A Zn atom (bonded to 5 O; 3.87 Å from the defect) at an O vacancy holding one H (charge -1; as H on metal; the missing O was bonded to 1 In, 1 Ga and 2 Zn; nearest metals Zn at 1.9 Å, Ga at 1.9 Å, In at 2.3 Å, Zn at 2.4 Å and Ga at 3.5 Å) in low-density a-InGaZnO4 (ρ = 5.53 g/cm³) was studied in DFT (r2SCAN) (remark: not checked against measurements; a learned potential made the glass; it may ionize in a larger cell; metals trap two of the electrons, and in HSE06 such forms are almost never as stable as charge +1; without the cell's charged background, about 0.2 eV higher per unit of positive charge; with the core hole its sign may differ), where its Zn 1s binding energy shift without final-state effects, relative to the Zn average in the defect-free film equals 0.10 eV and its initial-state chemical shift of the Zn 1s XPS binding energy from the same atom's defect-free value equals -0.28 eV.
Within DFT (r2SCAN), a Zn atom (bonded to 4 O; 1.92 Å from the defect) at an O vacancy (charge +2; the missing O was bonded to 1 In and 3 Zn; nearest metals Zn at 1.9 Å, Zn at 2.1 Å, In at 2.2 Å, Zn at 2.5 Å and Zn at 3.6 Å) in amorphous multicomponent oxide with In, Ga and Zn cations in a mole ratio of 1:1:4 (remark: not checked against measurements; a learned potential made the glass; without the cell's charged background, about 0.2 eV higher per unit of positive charge; with the core hole its sign may differ) is found to have a Zn 1s binding energy shift without final-state effects, relative to the Zn average in the defect-free film of 0.45 eV and an initial-state chemical shift of the Zn 1s XPS binding energy from the same atom's defect-free value of 0.65 eV.